formula & space group & system & functional & remark & quadrupole coupling constant e²qQ/h of ⁷⁵As [MHz] & spin-up minus spin-down electron count in the atom's Voronoi cell [electrons] \\
\hline
zinc-blende GaAs & F-43m & Zn on Ga's site next to a vacancy of As, charge +1, spin 1/2, about Cs symmetry, nucleus: As with 4 Ga at 2.45 to 2.47 Å, 2.46 Å from the atom with the most spin, mean of 2 alike & PBEsol on HSE06 geometries & this charge is never the stable one & 30.9 & 0.036 \\